Relaxed structures from a DFT study of N on Te's site beside N on Te's site in the same plane in free-standing monolayer 2H-MoTe2

They can include metastable forms and reference structures, such as a clean host or a free molecule. Learned potentials proposed many of the starting structures, and made any amorphous part.

A slab (Mo36N2Te70, charge +2), relaxed in rev-vdW-DF2:
108
Lattice="21.2289 0 0 -10.6145 18.3848 0 0 0 20" pbc="T T F"
Te 0.015 2.034 7.91
Te -1.768 5.123 7.91
Te 17.714 2.056 8.33
Te 3.559 2.049 8.357
Te 7.091 2.042 8.432
Te 14.15 2.037 8.418
Te 1.763 5.103 8.356
Te 5.306 5.111 8.407
Te 12.381 5.105 8.444
Te 15.926 5.103 8.379
Te -3.539 8.158 8.396
Te 0.016 8.186 8.359
Te 3.54 8.168 8.407
Te 14.144 8.17 8.424
Te -5.309 11.24 8.431
Te -1.769 11.249 8.402
Te 1.776 11.249 8.432
Te -7.073 14.295 8.429
Te -3.536 14.301 8.446
Te 7.074 14.297 8.443
Te 10.609 14.293 8.423
Te -8.857 17.369 8.397
Te -5.295 17.357 8.402
Te 1.768 17.363 8.45
Te 5.301 17.364 8.418
Te 8.843 17.368 8.38
Te 10.616 2.048 8.459
Te 8.839 5.114 8.471
Te 7.076 8.171 8.463
Te 10.611 8.17 8.46
Te 5.311 11.226 8.472
Te 8.843 11.232 8.46
Te 12.38 11.233 8.459
Te 0.006 14.3 8.452
Te 3.544 14.298 8.46
Te -1.765 17.368 8.451
Mo -1.564 3.183 9.941
Mo 1.558 2.948 10.039
Mo -0.207 6.002 10.041
Mo -0.038 0.26 10.086
Mo -3.333 5.967 10.085
Mo 3.535 0.025 10.179
Mo 7.053 0.004 10.246
Mo 14.172 0.01 10.246
Mo 17.72 0.057 10.178
Mo 5.296 3.086 10.213
Mo 15.986 3.062 10.178
Mo 3.52 6.117 10.212
Mo 14.185 6.122 10.231
Mo -1.75 9.177 10.18
Mo 1.783 9.174 10.213
Mo 15.92 9.174 10.221
Mo -3.53 12.238 10.243
Mo -0.008 12.233 10.247
Mo -5.321 15.336 10.243
Mo 8.855 15.348 10.231
Mo 12.369 15.326 10.221
Mo 10.621 0.003 10.267
Mo 8.834 3.065 10.268
Mo 12.41 3.071 10.257
Mo 7.033 6.127 10.268
Mo 10.628 6.131 10.274
Mo 5.284 9.155 10.268
Mo 8.844 9.192 10.28
Mo 12.391 9.18 10.265
Mo 3.534 12.246 10.268
Mo -7.069 12.262 10.256
Mo 7.086 12.268 10.274
Mo 10.608 12.269 10.265
Mo -1.769 15.321 10.258
Mo 1.775 15.325 10.267
Mo 5.328 15.34 10.256
N -0.064 2.113 10.782
N -1.74 5.015 10.781
Te 3.389 2.087 11.94
Te 17.939 2.187 11.876
Te 1.574 4.993 11.891
Te -3.476 8.039 11.935
Te -0.036 8.02 11.939
Te -8.928 17.482 11.934
Te 14.229 2.064 12.04
Te 16.064 5.095 11.968
Te -1.772 11.181 12.046
Te -5.355 17.389 12.046
Te 5.363 17.419 12.041
Te 8.905 17.491 11.967
Te 7.034 2.046 12.059
Te 10.627 2.051 12.072
Te 5.244 5.088 12.066
Te 8.832 5.11 12.074
Te 12.426 5.106 12.07
Te 3.491 8.125 12.066
Te 7.061 8.162 12.087
Te 10.625 8.169 12.09
Te 14.186 8.154 12.061
Te -5.292 11.209 12.055
Te 1.751 11.197 12.06
Te 5.304 11.222 12.073
Te 8.85 11.245 12.089
Te 12.391 11.24 12.069
Te -7.091 14.325 12.056
Te -3.55 14.293 12.053
Te -0.002 14.283 12.065
Te 3.552 14.306 12.072
Te 7.097 14.335 12.071
Te 10.617 14.337 12.061
Te -1.784 17.369 12.065
Te 1.79 17.376 12.073

A slab (Mo36N2Te70, charge +1, net moment 1 μB), relaxed in rev-vdW-DF2:
108
Lattice="21.2289 0 0 -10.6145 18.3848 0 0 0 20" pbc="T T F"
Te 0.015 2.033 7.91
Te -1.77 5.124 7.909
Te 3.556 2.049 8.347
Te 1.755 5.099 8.339
Te 0.014 8.183 8.349
Te 7.087 2.043 8.439
Te 14.148 2.036 8.419
Te 17.716 2.057 8.351
Te 5.304 5.113 8.42
Te 15.928 5.103 8.378
Te -3.541 8.15 8.398
Te 3.542 8.163 8.422
Te 14.142 8.169 8.424
Te -5.31 11.236 8.432
Te -1.768 11.247 8.404
Te 1.775 11.245 8.438
Te -7.076 14.296 8.432
Te 10.607 14.291 8.424
Te -8.864 17.372 8.399
Te -5.296 17.358 8.404
Te 5.299 17.363 8.419
Te 8.845 17.371 8.378
Te 10.615 2.048 8.464
Te 8.839 5.113 8.474
Te 12.382 5.106 8.455
Te 7.076 8.171 8.468
Te 10.608 8.169 8.467
Te 5.309 11.227 8.474
Te 8.84 11.231 8.468
Te 12.379 11.233 8.465
Te -3.538 14.3 8.451
Te 0.005 14.301 8.454
Te 3.544 14.297 8.465
Te 7.075 14.299 8.456
Te -1.765 17.367 8.454
Te 1.768 17.363 8.46
Mo 1.561 2.95 10.026
Mo -1.548 3.192 9.952
Mo -0.205 6.003 10.029
Mo -0.044 0.273 10.083
Mo -3.324 5.955 10.082
Mo 3.532 0.03 10.175
Mo 7.054 0 10.248
Mo 14.177 0.014 10.249
Mo 17.719 0.04 10.181
Mo 5.282 3.079 10.213
Mo 15.971 3.068 10.181
Mo 3.49 6.098 10.209
Mo 14.194 6.128 10.232
Mo -1.748 9.172 10.176
Mo 1.769 9.166 10.214
Mo 15.915 9.171 10.22
Mo -3.532 12.233 10.243
Mo -0.01 12.236 10.248
Mo -5.325 15.337 10.243
Mo 12.363 15.325 10.221
Mo 8.866 15.357 10.232
Mo 10.616 0.005 10.27
Mo 8.835 3.065 10.271
Mo 12.411 3.064 10.261
Mo 7.042 6.127 10.271
Mo 10.623 6.13 10.278
Mo 5.29 9.164 10.272
Mo 8.842 9.191 10.285
Mo 12.392 9.178 10.267
Mo 3.533 12.246 10.272
Mo -7.068 12.261 10.257
Mo 7.081 12.263 10.279
Mo 10.606 12.271 10.268
Mo -1.768 15.321 10.261
Mo 1.774 15.319 10.27
Mo 5.322 15.345 10.261
N -0.071 2.124 10.802
N -1.734 5.006 10.803
Te 3.378 2.089 11.939
Te 17.931 2.182 11.864
Te 1.545 4.977 11.896
Te -3.475 8.03 11.929
Te -0.04 8.009 11.938
Te -8.935 17.489 11.928
Te 14.227 2.064 12.046
Te 16.072 5.096 11.975
Te -1.771 11.174 12.042
Te -3.553 14.291 12.05
Te -5.361 17.393 12.042
Te 5.363 17.418 12.047
Te 8.91 17.499 11.975
Te 7.026 2.046 12.055
Te 10.625 2.052 12.075
Te 5.235 5.088 12.054
Te 8.831 5.107 12.079
Te 12.431 5.108 12.065
Te 3.486 8.116 12.052
Te 7.059 8.161 12.091
Te 10.624 8.169 12.091
Te 14.187 8.153 12.062
Te -5.292 11.204 12.054
Te 1.747 11.191 12.057
Te 5.3 11.223 12.08
Te 8.848 11.245 12.091
Te 12.391 11.24 12.068
Te -7.095 14.327 12.054
Te -0.004 14.281 12.067
Te 3.552 14.304 12.075
Te 7.101 14.34 12.066
Te 10.617 14.338 12.062
Te -1.787 17.369 12.067
Te 1.79 17.375 12.069

A slab (Mo36N2Te70), relaxed in rev-vdW-DF2:
108
Lattice="21.2289 0 0 -10.6145 18.3848 0 0 0 20" pbc="T T F"
Te 0.018 2.036 7.914
Te -1.765 5.125 7.912
Te 3.552 2.051 8.336
Te 1.753 5.097 8.317
Te 0.014 8.179 8.334
Te 7.082 2.045 8.441
Te 14.154 2.039 8.42
Te 17.725 2.062 8.373
Te 5.298 5.114 8.429
Te 15.939 5.105 8.383
Te -3.539 8.138 8.407
Te 3.54 8.158 8.429
Te 14.143 8.168 8.421
Te -5.308 11.233 8.429
Te -1.767 11.244 8.401
Te 1.774 11.239 8.44
Te -7.079 14.3 8.431
Te 0.007 14.303 8.448
Te 10.607 14.293 8.422
Te -8.875 17.38 8.41
Te -5.299 17.362 8.403
Te -1.763 17.368 8.449
Te 5.305 17.367 8.419
Te 8.853 17.379 8.385
Te 10.618 2.051 8.463
Te 8.84 5.111 8.47
Te 12.389 5.108 8.463
Te 7.073 8.169 8.47
Te 10.607 8.168 8.469
Te 5.309 11.228 8.469
Te 8.839 11.23 8.47
Te 12.381 11.234 8.468
Te -3.538 14.3 8.452
Te 3.548 14.299 8.463
Te 7.08 14.304 8.463
Te 1.774 17.366 8.461
Mo 1.571 2.962 10.012
Mo -1.531 3.202 9.973
Mo -0.188 6.009 10.011
Mo -0.049 0.298 10.09
Mo -3.304 5.938 10.087
Mo 3.534 0.039 10.173
Mo 14.183 0.017 10.249
Mo 17.721 0.032 10.19
Mo 5.268 3.071 10.211
Mo 15.965 3.074 10.19
Mo 3.465 6.086 10.202
Mo 14.203 6.137 10.232
Mo -1.738 9.169 10.17
Mo 1.755 9.155 10.209
Mo 15.908 9.172 10.219
Mo -3.531 12.23 10.239
Mo -0.011 12.243 10.242
Mo -5.327 15.341 10.24
Mo 12.359 15.319 10.221
Mo 8.879 15.359 10.234
Mo -3.556 18.382 10.244
Mo 10.616 0.007 10.266
Mo 8.838 3.066 10.269
Mo 12.415 3.059 10.261
Mo 7.05 6.122 10.27
Mo 10.619 6.128 10.278
Mo 5.289 9.173 10.269
Mo 8.842 9.19 10.285
Mo 12.393 9.176 10.266
Mo 3.536 12.248 10.268
Mo -7.062 12.265 10.255
Mo 7.077 12.261 10.278
Mo 10.606 12.274 10.267
Mo -1.763 15.324 10.256
Mo 1.775 15.318 10.266
Mo 5.32 15.351 10.261
N -0.076 2.139 10.831
N -1.725 4.995 10.829
Te 3.366 2.096 11.94
Te 17.929 2.18 11.865
Te 1.517 4.963 11.9
Te -3.47 8.025 11.92
Te -0.04 7.996 11.939
Te -8.939 17.495 11.923
Te 7.021 2.047 12.047
Te 5.224 5.087 12.04
Te 16.081 5.099 11.986
Te 3.478 8.11 12.038
Te -1.766 11.17 12.034
Te 1.745 11.185 12.045
Te -3.551 14.291 12.04
Te -5.362 17.398 12.037
Te 8.917 17.505 11.987
Te 10.626 2.052 12.072
Te 14.226 2.064 12.05
Te 8.831 5.104 12.08
Te 12.437 5.11 12.058
Te 7.055 8.159 12.086
Te 10.624 8.168 12.088
Te 14.188 8.155 12.063
Te -5.289 11.203 12.052
Te 5.297 11.223 12.08
Te 8.847 11.244 12.088
Te 12.394 11.241 12.062
Te -7.095 14.33 12.052
Te -0.003 14.282 12.063
Te 3.552 14.304 12.07
Te 7.106 14.344 12.059
Te 10.619 14.338 12.065
Te -1.784 17.369 12.063
Te 1.791 17.376 12.061
Te 5.363 17.416 12.051

A slab (Mo36N2Te70, charge -1, net moment 1 μB), relaxed in rev-vdW-DF2:
108
Lattice="21.2289 0 0 -10.6145 18.3848 0 0 0 20" pbc="T T F"
Te 0.005 2.049 7.904
Te -1.762 5.11 7.903
Te 3.539 2.058 8.347
Te 17.727 2.064 8.348
Te 1.757 5.1 8.327
Te 0.014 8.164 8.348
Te 14.164 2.044 8.428
Te 5.298 5.116 8.435
Te 15.937 5.117 8.384
Te -3.541 8.132 8.406
Te 3.542 8.159 8.436
Te 14.14 8.17 8.431
Te -5.307 11.231 8.438
Te -1.766 11.237 8.411
Te -7.08 14.301 8.438
Te 10.607 14.288 8.429
Te -8.882 17.381 8.404
Te -5.304 17.365 8.409
Te 5.314 17.373 8.427
Te 8.862 17.371 8.384
Te 7.078 2.047 8.451
Te 10.621 2.05 8.475
Te 8.841 5.109 8.484
Te 12.388 5.107 8.469
Te 7.072 8.168 8.485
Te 10.606 8.166 8.484
Te 1.773 11.235 8.451
Te 5.306 11.23 8.483
Te 8.837 11.23 8.484
Te 12.381 11.233 8.477
Te -3.537 14.299 8.458
Te 0.008 14.302 8.459
Te 3.548 14.301 8.476
Te 7.078 14.303 8.468
Te -1.763 17.369 8.459
Te 1.776 17.367 8.469
Mo -1.555 3.189 9.945
Mo 1.544 2.955 10.019
Mo -0.208 5.988 10.02
Mo -0.049 0.305 10.081
Mo -3.299 5.934 10.082
Mo 3.526 0.036 10.174
Mo 17.735 0.043 10.183
Mo 5.267 3.077 10.218
Mo 15.981 3.08 10.184
Mo 3.485 6.097 10.214
Mo 14.192 6.141 10.239
Mo -1.744 9.163 10.176
Mo 1.76 9.152 10.219
Mo 15.909 9.17 10.225
Mo -3.53 12.231 10.245
Mo -5.325 15.341 10.244
Mo 8.877 15.347 10.237
Mo 12.357 15.321 10.223
Mo -3.559 18.382 10.25
Mo 10.618 0.005 10.275
Mo 14.185 0.018 10.254
Mo 8.837 3.062 10.279
Mo 12.419 3.061 10.268
Mo 7.049 6.119 10.281
Mo 10.621 6.124 10.289
Mo 5.286 9.174 10.281
Mo 8.841 9.189 10.297
Mo 12.393 9.179 10.276
Mo -0.012 12.241 10.25
Mo -7.061 12.265 10.261
Mo 3.533 12.25 10.279
Mo 7.074 12.265 10.289
Mo 10.608 12.272 10.275
Mo -1.765 15.323 10.263
Mo 1.774 15.321 10.275
Mo 5.323 15.354 10.268
N -0.082 2.138 10.846
N -1.728 4.991 10.847
Te 3.354 2.098 11.939
Te 17.947 2.19 11.891
Te 1.524 4.965 11.899
Te -3.471 8.012 11.928
Te -0.043 7.984 11.941
Te -8.95 17.501 11.926
Te 14.249 2.072 12.046
Te 16.089 5.103 11.979
Te -1.768 11.162 12.037
Te -3.553 14.291 12.046
Te -5.371 17.401 12.036
Te 5.382 17.432 12.047
Te 8.926 17.509 11.978
Te 7.016 2.046 12.052
Te 10.631 2.05 12.078
Te 5.224 5.085 12.052
Te 8.831 5.1 12.089
Te 12.441 5.107 12.069
Te 3.478 8.11 12.052
Te 7.052 8.157 12.095
Te 10.625 8.167 12.097
Te 14.19 8.155 12.069
Te -5.287 11.201 12.055
Te 1.742 11.182 12.053
Te 5.295 11.226 12.089
Te 8.847 11.247 12.095
Te 12.397 11.243 12.07
Te -7.097 14.335 12.054
Te -0.004 14.282 12.069
Te 3.554 14.31 12.077
Te 7.106 14.349 12.068
Te 10.62 14.34 12.068
Te -1.787 17.369 12.068
Te 1.797 17.379 12.069

A slab (Mo36N2Te70, charge -2), relaxed in rev-vdW-DF2:
108
Lattice="21.2289 0 0 -10.6145 18.3848 0 0 0 20" pbc="T T F"
Te -0.007 2.056 7.896
Te -1.761 5.095 7.895
Te 17.716 2.057 8.304
Te 1.764 5.104 8.343
Te 14.17 2.049 8.432
Te 3.525 2.069 8.364
Te 5.302 5.12 8.441
Te 15.935 5.129 8.384
Te -3.545 8.125 8.406
Te 0.016 8.146 8.363
Te 3.547 8.16 8.441
Te 14.135 8.173 8.437
Te -5.307 11.23 8.445
Te -1.766 11.229 8.419
Te -7.081 14.303 8.445
Te 10.608 14.283 8.438
Te -8.889 17.381 8.407
Te -5.312 17.369 8.42
Te 5.321 17.376 8.431
Te 8.872 17.363 8.385
Te 7.074 2.048 8.46
Te 10.622 2.048 8.483
Te 8.841 5.107 8.494
Te 12.386 5.106 8.469
Te 7.071 8.168 8.497
Te 10.605 8.166 8.495
Te 1.773 11.23 8.46
Te 5.305 11.231 8.494
Te 8.836 11.229 8.495
Te 12.381 11.234 8.486
Te -3.539 14.299 8.466
Te 0.006 14.3 8.468
Te 3.547 14.303 8.483
Te 7.077 14.301 8.469
Te -1.766 17.368 8.469
Te 1.777 17.368 8.471
Mo -1.596 3.165 9.904
Mo 1.509 2.945 10.034
Mo -0.233 5.963 10.033
Mo -0.05 0.321 10.08
Mo -3.286 5.925 10.079
Mo 3.516 0.036 10.183
Mo 17.744 0.061 10.173
Mo 5.273 3.087 10.229
Mo 16.002 3.079 10.173
Mo 3.514 6.115 10.23
Mo 14.174 6.145 10.242
Mo -1.748 9.155 10.182
Mo 1.771 9.151 10.229
Mo 15.904 9.171 10.231
Mo 8.871 15.331 10.243
Mo 12.356 15.316 10.232
Mo 10.62 0.002 10.281
Mo 14.184 0.018 10.254
Mo 8.838 3.057 10.287
Mo 12.422 3.064 10.271
Mo 7.051 6.117 10.292
Mo 10.624 6.119 10.297
Mo 5.285 9.177 10.291
Mo 8.839 9.188 10.307
Mo 12.391 9.181 10.285
Mo -3.529 12.23 10.252
Mo -0.013 12.238 10.258
Mo -7.059 12.266 10.27
Mo 3.529 12.253 10.287
Mo 7.072 12.269 10.298
Mo 10.609 12.269 10.285
Mo -5.325 15.342 10.253
Mo -1.767 15.322 10.271
Mo 1.773 15.325 10.281
Mo 5.327 15.355 10.272
Mo -3.561 18.383 10.258
N -0.09 2.133 10.866
N -1.736 4.984 10.864
Te 3.344 2.106 11.944
Te 17.968 2.203 11.911
Te 1.533 4.971 11.9
Te -3.476 8 11.935
Te -0.042 7.972 11.944
Te -8.963 17.503 11.937
Te 14.27 2.079 12.039
Te 16.092 5.105 11.968
Te -1.769 11.153 12.042
Te -5.378 17.404 12.043
Te 5.398 17.447 12.039
Te 8.929 17.512 11.969
Te 7.015 2.046 12.062
Te 10.638 2.049 12.082
Te 5.231 5.087 12.07
Te 8.834 5.097 12.097
Te 12.443 5.104 12.079
Te 3.483 8.116 12.07
Te 7.052 8.157 12.105
Te 10.625 8.164 12.104
Te 14.188 8.154 12.075
Te -5.286 11.198 12.062
Te 1.741 11.18 12.062
Te 5.293 11.23 12.097
Te 8.845 11.248 12.104
Te 12.398 11.243 12.08
Te -7.098 14.337 12.063
Te -3.554 14.29 12.054
Te -0.004 14.281 12.074
Te 3.555 14.316 12.082
Te 10.617 14.338 12.076
Te 7.103 14.352 12.08
Te -1.787 17.369 12.074
Te 1.803 17.383 12.076
